formula	system	functional	remark	result
amorphous mixed oxide of indium, gallium and zinc in the atomic proportions 2:1:1	In atom (bonded to 5 O; 3.88 Å from the defect) (the higher in coupling of 2 such) at an O vacancy holding one H (charge +1; as H on metal; the missing O was bonded to 1 In, 1 Ga and 2 Zn; nearest metals In at 1.9 Å, Zn at 2.0 Å, Zn at 2.1 Å, Ga at 2.2 Å and Ga at 3.6 Å)	HSE06 on r2SCAN geometries	such values missed their lab check, which had only other elements; a learned potential made the glass; the sign means little, as η is near 1	C_Q (e²qQ/h) of ¹¹⁵In 269 MHz
amorphous In2O3	In atom (bonded to 5 O at 2.02 to 2.16 Å), quenched, defect-free, sample ID 3	LAK on r2SCAN geometries	such values missed their lab check, which had only other elements; a learned potential made the glass	C_Q (e²qQ/h) of ¹¹⁵In -88 MHz
amorphous In-Ga-Zn oxide (In:Ga:Zn = 4:2:3)	In atom (bonded to 5 O; 3.76 Å from the defect) at interstitial H (charge -1; as H on metal; nearest metals In at 1.8 Å, In at 2.1 Å, Zn at 2.5 Å, Ga at 2.5 Å and Zn at 3.2 Å)	r2SCAN	such values missed their lab check, which had only other elements; a learned potential made the glass; usually not the lowest form at this charge	C_Q (e²qQ/h) of ¹¹⁵In 154 MHz; quadrupolar asymmetry parameter η_Q 0.13
underdense amorphous InGaZnO4 of density 4.75 g/cm³	In atom (bonded to 6 O at 2.11 to 2.61 Å), quenched, defect-free, sample ID 8	HSE06 on r2SCAN geometries	such values missed their lab check, which had only other elements; a learned potential made the glass	C_Q (e²qQ/h) of ¹¹⁵In 302 MHz
amorphous mixed oxide of indium, gallium and zinc in the atomic proportions 5:1:3	In atom (bonded to 6 O; 3.71 Å from the defect) at an O vacancy holding two H (charge +2; as one H on metal and a hydroxyl; the missing O was bonded to 3 In and 1 Zn; nearest metals In at 2.1 Å, In at 2.1 Å, In at 2.6 Å, Zn at 2.7 Å and In at 3.6 Å)	r2SCAN	such values missed their lab check, which had only other elements; a learned potential made the glass; includes a lasting rearrangement of the glass	C_Q (e²qQ/h) of ¹¹⁵In 104 MHz; quadrupolar asymmetry parameter η_Q 0.53
amorphous mixed oxide of indium, gallium and zinc in the atomic proportions 1:1:2	In atom (bonded to 5 O; to 6 O without the defect; 2.42 Å from the defect) at an O vacancy (charge +2; the missing O was bonded to 1 In, 1 Ga and 2 Zn; nearest metals Zn at 2.4 Å, In at 2.4 Å, Zn at 2.6 Å, Ga at 2.8 Å and Ga at 3.6 Å)	r2SCAN	such values missed their lab check, which had only other elements; a learned potential made the glass; includes a lasting rearrangement of the glass	C_Q (e²qQ/h) of ¹¹⁵In -339 MHz; quadrupolar asymmetry parameter η_Q 0.77
amorphous mixed oxide of indium, gallium and zinc in the atomic proportions 4:1:1	In atom (bonded to 6 O at 2.14 to 2.30 Å) (the higher in coupling of 2 such), quenched, defect-free, sample ID 4	r2SCAN with semicore states	such values missed their lab check, which had only other elements; a learned potential made the glass	C_Q (e²qQ/h) of ¹¹⁵In 115 MHz
amorphous mixed oxide of indium, gallium and zinc in the atomic proportions 5:1:6	In atom (bonded to 6 O at 2.10 to 2.25 Å), quenched, defect-free, sample ID 1	LAK on r2SCAN geometries	such values missed their lab check, which had only other elements; a learned potential made the glass	C_Q (e²qQ/h) of ¹¹⁵In 86 MHz